| Compound | Case | Theory | Remark | Result |
|---|---|---|---|---|
| interstitial O at a Σ17 61.9° (1 5̄ 5)/(7̄ 1̄ 1) asymmetric GB in bcc Mo | site no. 7 of 60 in order of increasing energy from a machine-learning potential, 0.71 solutes per nm² | LAK + Landauer transport | the same calculation in r2SCAN missed its lab check on pure metals' clean boundaries; the solute changed the boundary's structure | solute-induced increase in specific grain boundary resistance 0.080 fΩ m²; ASR (area-specific resistance) 1.10 fΩ m²; ⟨R⟩ for electrons impinging from the (1 5̄ 5) grain 55.0 %; ⟨R⟩ for electrons impinging from the (7̄ 1̄ 1) grain 57.5 %; Landauer conductance per unit area 0.5093 ×10¹⁵ S/m² |
| Al at the Σ11 (113)[11̄0] symmetric tilt grain boundary in fcc Rh | on Rh sites, solute coverage 8.35 atoms/nm² | PBEsol + Landauer transport | the same calculation in r2SCAN missed its lab check on pure metals' clean boundaries; may not be converged | solute-induced increase in specific grain boundary resistance 0.421 fΩ m²; ASR (area-specific resistance) 0.622 fΩ m²; mean electron reflection probability 59.3 %; Landauer conductance per unit area 0.9535 ×10¹⁵ S/m² |
| tungsten incorporated on the molybdenum sublattice at the [11̄0]-axis (112) symmetric tilt grain boundary of C11b-phase MoSi₂ | GB solute coverage = 4.89 atoms nm⁻² | r2SCAN + Landauer transport | this method missed its lab check on pure metals' clean boundaries; the solute hardly binds there; the solute's site lies off the boundary plane; may not be converged; sensitive to the cell, as the crystal has few channels | solute-induced increase in specific grain boundary resistance 0.2 fΩ m²; ASR (area-specific resistance) 15.1 fΩ m²; mean electron reflection probability 66.2 %; Landauer conductance per unit area 0.04395 ×10¹⁵ S/m² |
| Mn solute at the Σ9 (221)[11̄0] STGB in fcc Cu | on Cu sites, solute coverage 5.21 atoms/nm² | LDA + Landauer transport | the same calculation in r2SCAN missed its lab check on pure metals' clean boundaries; what a magnetic solute adds depends strongly on the functional; may not be converged | solute-induced increase in specific grain boundary resistance 0.155 fΩ m²; ASR (area-specific resistance) 0.398 fΩ m²; mean electron reflection probability 31.2 %; Landauer conductance per unit area 0.7849 ×10¹⁵ S/m² |
| interstitial nitrogen in the Σ9 (221)[11̄0] symmetrical tilt boundary of CsCl-structured RuAl | GB solute coverage = 3.75 atoms nm⁻² | PBEsol + Landauer transport | the same calculation in r2SCAN missed its lab check on pure metals' clean boundaries; may not be converged | solute-induced increase in specific grain boundary resistance 0.481 fΩ m²; ASR (area-specific resistance) 1.30 fΩ m²; mean electron reflection probability 64.2 %; Landauer conductance per unit area 0.4938 ×10¹⁵ S/m² |
| interstitial O at the Σ3 (112)[1-10] symmetric tilt grain boundary in fluorite CoSi2 | 0.96 solute atoms per nm² | LAK + Landauer transport | the same calculation in r2SCAN missed its lab check on pure metals' clean boundaries; may not be converged | solute-induced increase in specific grain boundary resistance 0.21 fΩ m²; ASR (area-specific resistance) 2.02 fΩ m²; mean electron reflection probability 61.9 %; Landauer conductance per unit area 0.3069 ×10¹⁵ S/m² |
| θ-CuAl₂ (101)[010] symmetric tilt grain boundary with Ag replacing Al | GB solute coverage = 1.08 atoms nm⁻² | LAK + Landauer transport | the same calculation in r2SCAN missed its lab check on pure metals' clean boundaries; a lower structure of the clean boundary exists; may not be converged | solute-induced increase in specific grain boundary resistance -0.017 fΩ m²; ASR (area-specific resistance) 0.660 fΩ m²; mean electron reflection probability 38.7 %; Landauer conductance per unit area 0.5863 ×10¹⁵ S/m² |
| H interstitial at the Σ5 (210)[001] symmetric tilt GB of CsCl-structured NiAl | GB solute coverage = 1.36 atoms nm⁻² | LAK + Landauer transport | the same calculation in r2SCAN missed its lab check on pure metals' clean boundaries; may not be converged | solute-induced increase in specific grain boundary resistance 0.020 fΩ m²; ASR (area-specific resistance) 0.871 fΩ m²; mean electron reflection probability 46.9 %; Landauer conductance per unit area 0.5385 ×10¹⁵ S/m² |
| substitutional Al on the Ir site at the 52.2° Σ75 (3 4̄ 0)/(2 1̄1 10) asymmetric grain boundary in CsCl-type IrAl | lowest-energy candidate structure, antisites per unit area: 1.49 nm⁻² | LAK + Landauer transport | the same calculation in r2SCAN missed its lab check on pure metals' clean boundaries; includes any change in the boundary's own structure; may not be converged | solute-induced increase in specific grain boundary resistance -0.94 fΩ m² |
| C-doped (213̄1) twin boundary in hcp Ru | interstitial dopant, areal concentration 1.07×10¹⁸ m⁻² | r2SCAN + Landauer transport | this method missed its lab check on pure metals' clean boundaries; may not be converged | solute-induced increase in specific grain boundary resistance -0.042 fΩ m²; ASR (area-specific resistance) 0.725 fΩ m²; mean electron reflection probability 52.4 %; Landauer conductance per unit area 0.7224 ×10¹⁵ S/m² |
| Co at the Σ5 (210)[001] symmetric tilt grain boundary in fcc Ir | substituting for Ir, 3.03 solute atoms per nm² | r2SCAN + Landauer transport | this method missed its lab check on pure metals' clean boundaries; what a magnetic solute adds depends strongly on the functional; may not be converged | solute-induced increase in specific grain boundary resistance 0.175 fΩ m²; ASR (area-specific resistance) 0.630 fΩ m²; mean electron reflection probability 56.4 %; Landauer conductance per unit area 0.8942 ×10¹⁵ S/m² |
| B substituting for Si at the (113) twin boundary in C54 TiSi2 | 1.4 solute atoms per nm², with a the shortest axis and c the longest | PBEsol + Landauer transport | the same calculation in r2SCAN missed its lab check on pure metals' clean boundaries; may not be converged | solute-induced increase in specific grain boundary resistance -0.040 fΩ m²; ASR (area-specific resistance) 1.61 fΩ m²; mean electron reflection probability 49.2 %; Landauer conductance per unit area 0.3051 ×10¹⁵ S/m² |